Simulation summary

A surface Ti atom (bonded to 8 Si, and to N of the adsorbate; 0.2 Å above the adsorbate-free surface's top heavy atom; one of 2 alike) beside intact adsorbed SiH2(NEt2)2 on TiSi2(001) (Strukturbericht C54, clean surface) (adsorption density 0.64 nm⁻²) was studied in RPBE ΔSCF on r2SCAN+rVV10 geometries (remark: its lab check passed, but had no case like this; the thin slab distorts; the surface is metastable, as it has a lower form; partly dissociated, with a bond stretched by over 18%; its calibration, in a metal, may not carry over), where its titanium 2p3/2 electron binding energy below the Fermi level after calibration against a single experimental peak equals 454.11 eV.

A Ru atom occupying a Ta lattice site (RuTa) in TiTaN2 (space group I41/amd, #141) (alloy with ordered site occupancies) was studied in RPBE on r2SCAN geometries (remark: not checked against measurements), where its Ru impurity formation energy, referenced to bulk Ru and bulk Ta equals 2.94 eV.

Hf on a lattice site (HfSi) in diamond cubic Si (space group Fd-3m, #227) (ground-state configuration in each charge state) was studied in DD-r2SCAN, where its principal value of the isotropic elastic dipole tensor, P, for q = 0 (positive = expansive) equals 9.2 eV.

Within PBE0-D4//rev-vdW-DF2, solid Ga(C13H20N2O2)Cl (C13H20N2O2 has SMILES CC([O-])=CC(C)=NCCCN=C(C)C=C(C)[O-]) (molecular crystal, space group P-1, 2 formula units per primitive cell) (remark: the same calculation in rev-vdW-DF2 missed its lab check on differences between like compounds) is found to have a ΔE_sub (static, no vibrations) of 144.8 kJ mol⁻¹, a molar enthalpy of sublimation at T = 298 K, taken as the electronic sublimation energy minus 2RT of 139.8 kJ mol⁻¹ and a DFT-D4 dispersion term in the electronic sublimation energy of 132.8 kJ mol⁻¹.